| formula | symmetry | case | measured | theory | remark | result |
|---|---|---|---|---|---|---|
| SrRuO3 | R-3c | neutral O vacancy, 30-atom cell, from the pure elements | - | r2SCAN meta-GGA | doubtful | energy of formation 3.96 eV |
| Hf2S | P-3m1 | molybdenum substituting for hafnium, 1 out of 18 | - | r2SCAN meta-GGA | - | lattice parameter along the a axis 3.425 Å; unit-cell edge length c 5.638 Å; ⟨d⟩ from the doped site to its 3 NNs 2.626 Å; volumetric strain based on volume per atom -1.141 % |
| ZnSe | R3m | - | - | r2SCAN meta-GGA | - | lattice parameter along the a axis 4.002 Å; unit-cell edge length c 29.53 Å |
| AgTeSe4 | P2/c | (110)-oriented surface, 7.9-Å-thick slab | - | HSE06 hybrid DFT | - | calculated band-gap energy 0.00 eV |
| Mg2GeO4 | Pbam | (010) surface, 4.5 Å film | - | TASK | - | electron affinity (EA) 0.89 eV |
| W3MoS4Se2Te2 | P3m1 | neutral molybdenum-on-selenium antisite defect (site 2 of 2), pure-element reservoirs, 36-atom supercell | - | r2SCAN+rVV10 | - | energy of formation 4.86 eV |
| Y3Pt2Si3 | Cmcm | - | - | MACE-MPA-0 (machine-learned potential) | - | VRH shear modulus G 53.71 GPa; Young's modulus E in the Hill approximation 136.6 GPa; isotropic Poisson ratio (VRH) 0.272; longitudinal wave speed c_L in a polycrystal 4.689 km/s; transverse sound velocity v_t of the polycrystalline aggregate 2.626 km/s; Debye temperature from elastic constants 321.9 K |
| CrPt5 | P4/mmm | (110)-oriented surface, 5.7-Å-thick slab | - | MS1 | doubtful: it includes the strain energy of another functional's geometry | γ_surf 2.21 J m⁻² |
| Sc2In2Al3N7 | Cm | - | - | DFT (PBEsol) | - | effective mass of electrons 0.86 mₑ |
| WPO5 | C2/c | - | - | HSE06 hybrid DFT | - | mean density of states in a window of roughly ±0.4 eV centred on E_F 0.271 states/eV per atom |
| BaCaBiBr | R-3m | (10-11)-oriented surface, 4.5-Å-thick slab | - | HSE06 hybrid DFT | - | mean nearest-neighbour (NN) spacing 3.135 Å; geometric slab thickness excluding atomic radii 4.010 Å; shortest interatomic distance 3.108 Å |
| ordered ZnS0.875Se0.125 | P-4m2 | mercury substituting for zinc (site 3 of 4), Hg doping level: 12.5% | - | DFT (PBEsol) | - | calculated width of the largest electronic gap close to E_F 1.215 eV; calculated energy gap between occupied and unoccupied states 1.215 eV |
| SnTeS4 | C2/m | 2D form, N = 2 layers | - | SG4 | - | calculated band-gap energy 0.73 eV |
| sellaite (MgF2) | - | at a (001) biaxial strain of -1% | unstrained MgF2 (P42/mnm): optical gap 11.8 eV (single crystal, approximate one-photon absorption edge) | DFT (PBEsol) | - | calculated width of the largest electronic gap close to E_F 6.984 eV; calculated energy gap between occupied and unoccupied states 6.984 eV |
| Ca2NbN3 | Cmc2_1 | carbon substituting for nitrogen (5-fold site), C doping level: 8.33% | - | HSE06 hybrid DFT | - | lattice parameter along the a axis 11.36 Å; lattice parameter b 6.702 Å; unit-cell edge length c 5.176 Å; avg. dopant–NN distance 2.020 Å; volumetric strain based on volume per atom 1.771 % |
| Ba2IrZnO6 | Fm-3m | - | - | DFT (PBEsol) | not the ground state | VRH shear modulus G 60.75 GPa; Young's modulus E in the Hill approximation 159.4 GPa; single-crystal elastic constant C11 197.2 GPa; single-crystal elastic constant C12 112.9 GPa; single-crystal elastic constant C44 77.61 GPa; isotropic Poisson ratio (VRH) 0.312 |
| Fe3Co5 | P3m1 | (11-20)-oriented surface, 6.1-Å-thick slab | - | HSE06 hybrid DFT | doubtful: the cells may differ in a second way, such as a distortion that only some of them made, so their differences needn't come from the stated change | mean density of states in a window of roughly ±0.2 eV centred on E_F 0.250 states/eV per atom; spin polarisation in the vicinity of the Fermi level -25.84 %; maximum site-projected spin moment 3.256 μB |
| Zr2MoCu | - | (110)-oriented slab, thickness ≈ 7 Å, Zn substituted for the outermost Cu | - | DFT-LDA | - | mean density of states in a window of roughly ±0.2 eV centred on E_F 0.995 states/eV per atom |
| Zr2TaSe6 | P-1 | antimony substituting for selenium (next to 2 Ta and 1 Zr), 1 out of 24 | - | r2SCAN meta-GGA | doubtful: it includes the strain energy of another functional's geometry | substitution energy 1.94 eV |
| Ir2Pd3 | R-3m | (10-11)-oriented surface, 4.7-Å-thick slab | - | r2SCAN meta-GGA | - | mean density of states in a window of roughly ±0.2 eV centred on E_F 1.243 states/eV per atom |
| MoReSn2S8 | P1 | Ge substituting for Sn (site 1 of 2), 1 in 6 | - | HSE06 hybrid DFT | doubtful: it includes the strain energy of another functional's geometry | substitution energy 0.37 eV |
| K2BaCd2Te4 | C2/m | - | - | DFT (PBEsol) | - | volume 37.2 Å³/atom |
| Hf8Ga2C3N3 | P-3m1 | neutral carbon self-interstitial, 48-atom simulation cell | - | r2SCAN+D3(BJ)-ATM | - | mean density of states in a window of roughly ±0.4 eV centred on E_F 0.273 states/eV per atom |
| In5Sn2Bi4 | P2/m | neutral bismuth-on-tin antisite defect, pure-element reservoirs, 33-atom supercell | - | r2SCAN meta-GGA | doubtful: it includes the strain energy of another functional's geometry | energy of formation -0.17 eV |